Computed values

* bare tetragonal SrTiO3(001), TiO2-ended, ordered monolayer of the amine C10H6F17N (R-NH2 → RNH2*, R = 1H,1H,2H,2H-perfluorodecyl): r2SCAN+rVV10 on rev-vdW-DF2 geometries (remark: this kind of calculation missed its lab check) molecular areal density of lowest energy per molecule (candidates 1.65, 2.2 and 3.3) 1.65 molecules/nm²